Calculated properties

| Compound | Symmetry | System | Method | Remark | Result |
|---|---|---|---|---|---|
| intermetallic Pd3CuZn | No. 63 | - | optPBE-vdW | - | D(E) averaged from about 0.4 eV below to about 0.4 eV above EF 0.531 states/eV per atom |
| intermetallic BaLa2Pt | No. 166 | - | r2SCAN+D3(BJ)-ATM | - | D(E) averaged from about 0.4 eV below to about 0.4 eV above EF 1.447 states/eV per atom |
| intermetallic Ir2Al3 | No. 164 | neutral krypton interstitial defect (Kr_i), cell size N_atoms = 45 | r2SCAN | - | D(E) averaged from about 0.4 eV below to about 0.4 eV above EF 0.356 states/eV per atom |
| CaScHf2N4 | Imma | neutral N vacancy (next to 2 Ca, 3 Hf and 1 Sc), 32-atom cell | r2SCAN+SOC | - | D(E) averaged from about 0.4 eV below to about 0.4 eV above EF 0.188 states/eV per atom |
| alpha-ThSi2-type LaGe2 | No. 141 | arsenic on the germanium site (AsGe), site fraction 1/20 | HSE06 | - | D(E) averaged from about 0.4 eV below to about 0.4 eV above EF 0.362 states/eV per atom |
| intermetallic NiAg4Al5 | No. 6 | neutral antisite nickel on the aluminum sublattice (NiAl) (site 1 of 5), cell size N_atoms = 40 | r2SCAN | - | D(E) averaged from about 0.4 eV below to about 0.4 eV above EF 0.289 states/eV per atom |
| intermetallic Ir2Ni3Cu3Al8 | No. 99 | neutral copper vacancy (VCu) (next to 8 Al, 5 Cu and 1 Ni), cell size N_atoms = 32 | PBEsol | - | D(E) averaged from about 0.4 eV below to about 0.4 eV above EF 0.361 states/eV per atom |
| intermetallic Ru2Ni3PtAl6 | No. 123 | - | r2SCAN | - | D(E) averaged from about 0.4 eV below to about 0.4 eV above EF 0.361 states/eV per atom |
| Y2IrNi3Ga4 | P-4m2 | neutral Ga-on-Y antisite, 30-atom cell | r2SCAN | - | D(E) averaged from about 0.4 eV below to about 0.4 eV above EF 0.482 states/eV per atom |
| intermetallic Zr2PdAu3 | No. 99 | - | r2SCAN-L | - | D(E) averaged from about 0.4 eV below to about 0.4 eV above EF 0.438 states/eV per atom |
| SrPdAg | Imma | - | HSE06 | - | D(E) averaged from about 0.4 eV below to about 0.4 eV above EF 0.264 states/eV per atom; Voigt–Reuss–Hill shear modulus 24.53 GPa; Young's modulus (Voigt–Reuss–Hill average) 64.93 GPa; Poisson's ratio (Voigt–Reuss–Hill average) 0.323; longitudinal sound velocity vl (polycrystalline) 3.539 km/s; aggregate shear-wave velocity VS 1.808 km/s |
| WTi2SiC4 | No. 6 | phosphorus on the carbon site (PC) (next to 1 Si, 2 Ti and 1 W), site fraction 1/16 | HSE06 | - | D(E) averaged from about 0.4 eV below to about 0.4 eV above EF 0.218 states/eV per atom |
| TaW3S4Se4 | No. 8 | antimony on the selenium site (SbSe) (site 4 of 4), site fraction 1/8 | rVV10 | - | D(E) averaged from about 0.4 eV below to about 0.4 eV above EF 0.271 states/eV per atom |
| Ga3B2P3Sb2 | No. 160 | aluminum on the gallium site (AlGa) (next to 3 P), 8.33% Al doping | r2SCAN | doubtful: differences from other cells or methods may come from unequal k-meshes, smearings or other settings | D(E) averaged from about 0.4 eV below to about 0.4 eV above EF 0.102 states/eV per atom |
| TiPdAl | P63/mmc | neutral Al vacancy, 36-atom cell | HSE06 | - | D(E) averaged from about 0.4 eV below to about 0.4 eV above EF 0.463 states/eV per atom |
| Cr6N2AsP | No. 121 | - | WC | - | D(E) averaged from about 0.4 eV below to about 0.4 eV above EF 1.018 states/eV per atom; maximum local spin moment 0.001 μ_B |
| intermetallic ZrCuSn | No. 157 | neutral tin vacancy (VSn) (6-fold site), cell size N_atoms = 27 | r2SCAN | - | D(E) averaged from about 0.4 eV below to about 0.4 eV above EF 0.490 states/eV per atom |
| GeSi7C2 | R3m | neutral C vacancy (next to 3 Ge and 1 Si), 30-atom cell | r2SCAN | - | D(E) averaged from about 0.4 eV below to about 0.4 eV above EF 0.141 states/eV per atom |
| zirconium titanium vanadium nitride (ZrTi3V8N4) | No. 107 | - | PBEsol | - | D(E) averaged from about 0.4 eV below to about 0.4 eV above EF 0.816 states/eV per atom; formation energy referenced to the P4/nmm phases of TiV2N and ZrV2N 25.74 meV per atom |
| beta′-Mg9Si5 | - | indium on the silicon site (InSi) (site 3 of 3), site fraction 1/10 | AM05 | - | D(E) averaged from about 0.4 eV below to about 0.4 eV above EF 0.202 states/eV per atom |
| ordered Ta0.625Nb0.375W | No. 35 | - | SG4 | - | D(E) averaged from about 0.4 eV below to about 0.4 eV above EF 0.771 states/eV per atom |
| Rb2AgBr3Cl | No. 38 | - | BEEF-vdW | - | D(E) averaged from about 0.4 eV below to about 0.4 eV above EF 0.356 states/eV per atom; Voigt–Reuss–Hill shear modulus 5.30 GPa; Young's modulus (Voigt–Reuss–Hill average) 13.47 GPa; Poisson's ratio (Voigt–Reuss–Hill average) 0.270 |
| yttrium iridium nickel arsenide (Y2IrNi3As4) | No. 115 | - | PBEsol | - | D(E) averaged from about 0.4 eV below to about 0.4 eV above EF 0.490 states/eV per atom |
| VHf2TaC4 | R-3m | neutral V vacancy, 32-atom cell | r2SCAN | - | D(E) averaged from about 0.4 eV below to about 0.4 eV above EF 0.281 states/eV per atom |